{"compound": "CGe2Si", "space_group": "P3m1", "system": "P = 1.5 GPa", "method": "rev-vdW-DF2", "lattice constant a [Å]": 3.011, "lattice parameter c [Å]": 8.219, "density [g/cm3]": 4.771, "mean NN distance [Å]": 2.056, "minimum distance from C to its nearest neighbors [Å]": 1.844, "maximum first-shell bond length around carbon [Å]": 2.030}